DFT results

With HSE06 on r2SCAN geometries, we obtain for a Zn atom (bonded to 4 O; 2.68 Å from the defect) at interstitial H (charge -1; as a hydroxyl; nearest metals Ga at 2.4 Å, In at 2.5 Å, Zn at 2.7 Å, In at 2.9 Å and In at 3.0 Å) in a-InGaZnO$_4$ at a low density of 4.75 g/cm³ (remark: such values missed their lab check; a learned potential made the glass; metals trap two of the electrons, and in HSE06 such forms are almost never as stable as charge +1; the sign means little, as η is near 1) a quadrupole coupling C_Q of ⁶⁷Zn of 29.2 MHz.